(010)-oriented monoclinic Sr2SnVO6 surface in P2_1/c, monoclinic, O termination above O and Sr2SnVO2, from the bulk band edges
functional: r²SCAN+U
ionization energy: 5.37 eV

GaBr2 in Pnna, (100) surface, ending in Ga over half a plane of Br and 2 Br, from the bulk band edges
functional: r²SCAN+rVV10
ionization energy: 6.30 eV

La2W2O9 in P-1, (100) surface, ending in half a plane of O over half a plane of O and O, from the bulk band edges
functional: HSE06
ionization energy: 8.19 eV

(0001)-oriented rhombohedral BaTi4(PO4)6 surface in R-3, rhombohedral, Ti termination above 3 O, from the bulk band edges
functional: HSE06
ionization energy: 5.79 eV